{"formula": "amorphous InGaZnO_x (In/Ga/Zn molar ratio 3/1/1)", "case": "Ga atom (bonded to 4 O; to 5 O without the defect; 2.01 Å from the defect) at an O vacancy (charge +2; the missing O was bonded to 1 In and 2 Ga; nearest metals Ga at 2.0 Å, In at 2.1 Å, Ga at 2.3 Å, Zn at 2.7 Å and In at 3.4 Å)", "xc": "r²SCAN", "remark": "not checked against measurements; a learned potential made the glass; without the cell's charged background, about 0.2 eV higher per unit of positive charge; with the core hole its sign may differ", "ΔE_B(Ga 1s, initial state) with respect to the pristine-film Ga average [eV]": 0.63, "ΔE_B(Ga 1s, initial state) with respect to the same site in the defect-free cell [eV]": 0.47}
{"formula": "amorphous InGaZnO4 of low density (5.24 g/cm³)", "case": "Ga atom (bonded to 4 O; 3.27 Å from the defect) at an O vacancy (charge 0; the missing O was bonded to 1 In, 1 Ga and 1 Zn; nearest metals Zn at 1.7 Å, In at 1.7 Å, Ga at 2.8 Å, In at 3.1 Å and Ga at 3.3 Å)", "xc": "r²SCAN", "remark": "not checked against measurements; a learned potential made the glass; with the core hole its sign may differ", "ΔE_B(Ga 1s, initial state) with respect to the pristine-film Ga average [eV]": 0.02, "ΔE_B(Ga 1s, initial state) with respect to the same site in the defect-free cell [eV]": 0.07}
{"formula": "amorphous InGaZnO_x (In/Ga/Zn molar ratio 2/3/1)", "case": "Ga atom (bonded to 4 O; 3.31 Å from the defect) at interstitial H (charge -1; as a hydroxyl; nearest metals Ga at 2.4 Å, In at 2.6 Å, Ga at 2.6 Å, In at 3.0 Å and Zn at 3.1 Å)", "xc": "r²SCAN", "remark": "not checked against measurements; a learned potential made the glass; metals trap two of the electrons, and in HSE06 such forms are almost never as stable as charge +1; without the cell's charged background, about 0.2 eV higher per unit of positive charge; with the core hole its sign may differ", "ΔE_B(Ga 1s, initial state) with respect to the pristine-film Ga average [eV]": 0.04, "ΔE_B(Ga 1s, initial state) with respect to the same site in the defect-free cell [eV]": -0.25}
{"formula": "amorphous In-Ga oxide (In:Ga = 3:1)", "case": "Ga atom (with a share of the trapped electrons; neighbours O at 1.86, 1.87 and 1.99 Å; nearest metal In at 2.79 Å; 1.6 Å from the defect) at an O vacancy (charge 0; the missing O was bonded to 3 In and 1 Ga; nearest metals Ga at 1.6 Å, In at 1.9 Å, In at 2.4 Å, In at 2.5 Å and In at 3.7 Å)", "xc": "r²SCAN", "remark": "not checked against measurements; a learned potential made the glass; with the core hole its sign may differ", "ΔE_B(Ga 1s, initial state) with respect to the pristine-film Ga average [eV]": 0.53, "ΔE_B(Ga 1s, initial state) with respect to the same site in the defect-free cell [eV]": 0.14}
{"formula": "amorphous InGaZnO_x (In/Ga/Zn molar ratio 1/3/2)", "case": "Ga atom (bonded to 4 O; 2.78 Å from the defect) at an O vacancy holding one H (charge +1; as H on metal; the missing O was bonded to 1 In and 3 Ga; nearest metals Ga at 1.6 Å, Ga at 2.3 Å, In at 2.4 Å, Ga at 2.5 Å and Ga at 3.1 Å)", "xc": "r²SCAN", "remark": "not checked against measurements; a learned potential made the glass; without the cell's charged background, about 0.2 eV higher per unit of positive charge; with the core hole its sign may differ", "ΔE_B(Ga 1s, initial state) with respect to the pristine-film Ga average [eV]": 0.42, "ΔE_B(Ga 1s, initial state) with respect to the same site in the defect-free cell [eV]": 0.10}
{"formula": "Ga2O3 in the amorphous phase", "case": "Ga atom (bonded to 4 O; 3.65 Å from the defect) at an O vacancy holding two H (charge 0; as two H on metals; the missing O was bonded to 4 Ga; nearest metals Ga at 1.8 Å, Ga at 2.1 Å, Ga at 2.2 Å, Ga at 2.3 Å and Ga at 3.2 Å)", "xc": "r²SCAN", "remark": "not checked against measurements; a learned potential made the glass; with the core hole its sign may differ", "ΔE_B(Ga 1s, initial state) with respect to the pristine-film Ga average [eV]": 0.28, "ΔE_B(Ga 1s, initial state) with respect to the same site in the defect-free cell [eV]": 0.02}
{"formula": "amorphous InGaZnO_x (In/Ga/Zn molar ratio 2/1/3)", "case": "Ga atom (bonded to 5 O; 2.75 Å from the defect) at interstitial H (charge +1; as a hydroxyl; nearest metals Zn at 2.3 Å, In at 2.3 Å, Zn at 2.4 Å, Ga at 2.7 Å and Zn at 3.0 Å)", "xc": "r²SCAN", "remark": "not checked against measurements; a learned potential made the glass; without the cell's charged background, about 0.2 eV higher per unit of positive charge; with the core hole its sign may differ", "ΔE_B(Ga 1s, initial state) with respect to the pristine-film Ga average [eV]": 0.28, "ΔE_B(Ga 1s, initial state) with respect to the same site in the defect-free cell [eV]": 0.37}
{"formula": "amorphous InGaZnO_x (In/Ga/Zn molar ratio 1/4/1)", "case": "Ga atom (bonded to 5 O; 3.21 Å from the defect) at an O vacancy holding one H (charge +1; as H on metal; the missing O was bonded to 3 Ga; nearest metals Ga at 1.8 Å, Ga at 2.3 Å, Ga at 2.8 Å, Ga at 3.0 Å and Ga at 3.1 Å)", "xc": "r²SCAN", "remark": "not checked against measurements; a learned potential made the glass; without the cell's charged background, about 0.2 eV higher per unit of positive charge; with the core hole its sign may differ", "ΔE_B(Ga 1s, initial state) with respect to the pristine-film Ga average [eV]": 0.09, "ΔE_B(Ga 1s, initial state) with respect to the same site in the defect-free cell [eV]": 0.00}
{"formula": "amorphous InGaZnO_x (In/Ga/Zn molar ratio 1/2/1)", "case": "Ga atom (neighbours O at 1.85, 1.88, 1.89 and 1.92 Å; nearest metal Zn at 2.77 Å; 2.91 Å from the defect) at an O vacancy (charge +2; the missing O was bonded to 1 In and 2 Ga; nearest metals In at 1.8 Å, Ga at 2.1 Å, Ga at 2.9 Å, Zn at 3.2 Å and Ga at 3.3 Å)", "xc": "r²SCAN", "remark": "not checked against measurements; a learned potential made the glass; without the cell's charged background, about 0.2 eV higher per unit of positive charge; with the core hole its sign may differ", "ΔE_B(Ga 1s, initial state) with respect to the pristine-film Ga average [eV]": 0.24, "ΔE_B(Ga 1s, initial state) with respect to the same site in the defect-free cell [eV]": 0.65}
{"formula": "amorphous oxide of In and Ga in the atomic ratio 2:1", "case": "Ga atom (bonded to 4 O; 3.48 Å from the defect) at an O vacancy (charge +2; the missing O was bonded to 1 In and 2 Ga; nearest metals Ga at 2.3 Å, Ga at 2.4 Å, In at 2.4 Å, Ga at 3.1 Å and Ga at 3.1 Å)", "xc": "r²SCAN", "remark": "not checked against measurements; a learned potential made the glass; the structure isn't a minimum in HSE06; includes a lasting rearrangement of the glass; without the cell's charged background, about 0.2 eV higher per unit of positive charge; with the core hole its sign may differ", "ΔE_B(Ga 1s, initial state) with respect to the pristine-film Ga average [eV]": 0.58, "ΔE_B(Ga 1s, initial state) with respect to the same site in the defect-free cell [eV]": 0.09}
{"formula": "amorphous InGaZnO_x (In/Ga/Zn molar ratio 2/1/1)", "case": "Ga atom (bonded to 4 O; 3.40 Å from the defect) at an O vacancy (charge +2; the missing O was bonded to 2 In and 1 Zn; nearest metals In at 2.5 Å, In at 2.5 Å, Zn at 2.6 Å, Ga at 2.7 Å and Ga at 3.4 Å)", "xc": "r²SCAN", "remark": "not checked against measurements; a learned potential made the glass; without the cell's charged background, about 0.2 eV higher per unit of positive charge; with the core hole its sign may differ", "ΔE_B(Ga 1s, initial state) with respect to the pristine-film Ga average [eV]": -0.14, "ΔE_B(Ga 1s, initial state) with respect to the same site in the defect-free cell [eV]": -0.02}
{"formula": "amorphous oxide of In and Ga in the atomic ratio 1:2", "case": "Ga atom (bonded to 4 O; 3.02 Å from the defect) at an O vacancy holding one H (charge -1; as H on metal; the missing O was bonded to 2 In and 1 Ga; nearest metals Ga at 1.5 Å, In at 2.0 Å, In at 2.4 Å, Ga at 3.0 Å and Ga at 3.4 Å)", "xc": "r²SCAN", "remark": "not checked against measurements; a learned potential made the glass; metals trap two of the electrons, and in HSE06 such forms are almost never as stable as charge +1; without the cell's charged background, about 0.2 eV higher per unit of positive charge; with the core hole its sign may differ", "ΔE_B(Ga 1s, initial state) with respect to the pristine-film Ga average [eV]": 0.06, "ΔE_B(Ga 1s, initial state) with respect to the same site in the defect-free cell [eV]": -0.08}
{"formula": "amorphous oxide of Ga and Zn in the atomic ratio 2:1", "case": "Ga atom (bonded to 4 O; 3.27 Å from the defect) at interstitial H (charge -1; as H on metal; nearest metals Ga at 1.6 Å, Zn at 1.8 Å, Ga at 2.9 Å, Ga at 3.2 Å and Zn at 3.2 Å)", "xc": "r²SCAN", "remark": "not checked against measurements; a learned potential made the glass; usually not the lowest form at this charge; includes a lasting rearrangement of the glass; without the cell's charged background, about 0.2 eV higher per unit of positive charge; with the core hole its sign may differ", "ΔE_B(Ga 1s, initial state) with respect to the pristine-film Ga average [eV]": 0.36, "ΔE_B(Ga 1s, initial state) with respect to the same site in the defect-free cell [eV]": 0.00}
{"formula": "amorphous InGaZnO_x (In/Ga/Zn molar ratio 1/3/6)", "case": "Ga atom (bonded to 4 O; 3.58 Å from the defect) at interstitial H (charge -1; as a hydroxyl; nearest metals Zn at 2.5 Å, Ga at 2.5 Å, In at 2.6 Å, Zn at 2.6 Å and Zn at 2.9 Å)", "xc": "r²SCAN", "remark": "not checked against measurements; a learned potential made the glass; metals trap two of the electrons, and in HSE06 such forms are almost never as stable as charge +1; includes a lasting rearrangement of the glass; without the cell's charged background, about 0.2 eV higher per unit of positive charge; with the core hole its sign may differ", "ΔE_B(Ga 1s, initial state) with respect to the pristine-film Ga average [eV]": -0.44, "ΔE_B(Ga 1s, initial state) with respect to the same site in the defect-free cell [eV]": -0.13}
{"formula": "amorphous InGaZnO_x (In/Ga/Zn molar ratio 4/2/3)", "case": "Ga atom (neighbours O at 1.81, 1.81 and 1.97 Å; H at 1.58 Å; nearest metal In at 2.91 Å; 1.58 Å from the defect) at an O vacancy holding one H (charge +1; as H on metal; the missing O was bonded to 1 In, 1 Ga and 1 Zn; nearest metals Ga at 2.0 Å, Zn at 2.0 Å, In at 2.2 Å, In at 3.2 Å and In at 3.3 Å)", "xc": "r²SCAN", "remark": "not checked against measurements; a learned potential made the glass; includes a lasting rearrangement of the glass; without the cell's charged background, about 0.2 eV higher per unit of positive charge; with the core hole its sign may differ", "ΔE_B(Ga 1s, initial state) with respect to the pristine-film Ga average [eV]": 0.51, "ΔE_B(Ga 1s, initial state) with respect to the same site in the defect-free cell [eV]": 0.46}
{"formula": "amorphous InGaZnO_x (In/Ga/Zn molar ratio 10/1/1)", "case": "Ga atom (bonded to 4 O; to 5 O without the defect; 2.52 Å from the defect) at an O vacancy (charge +2; the missing O was bonded to 2 In, 1 Ga and 1 Zn; nearest metals Zn at 1.9 Å, In at 2.3 Å, In at 2.5 Å, Ga at 2.5 Å and Ga at 3.6 Å)", "xc": "r²SCAN", "remark": "not checked against measurements; a learned potential made the glass; without the cell's charged background, about 0.2 eV higher per unit of positive charge; with the core hole its sign may differ", "ΔE_B(Ga 1s, initial state) with respect to the pristine-film Ga average [eV]": 0.22, "ΔE_B(Ga 1s, initial state) with respect to the same site in the defect-free cell [eV]": 0.34}